Simulation summary

Calculations on Si: silicon with 2 C and 1 O added, and 1 Si removed, structure 24a5d3 with PBEsol yield an energy from the start of -0.92 eV.
Calculations on SiO2: α-quartz with 1 B, 1 Na and 1 H added, and 1 O removed, in charge state +2, structure 3ea1fd with r²SCAN yield an energy from the start of -0.30 eV.